{"compound": "LaAg5Se4", "space_group": "C2/m, no. 12", "system": "-1.6% biaxial strain in the (100) plane", "method": "DFT-HSE06", "calculated band gap [eV]": 0.46}
{"compound": "Sr2Ni2As2N", "space_group": "C2/m, no. 12", "system": "+1% uniaxial strain along [001]", "method": "DFT-HSE06", "calculated band gap [eV]": 0.00}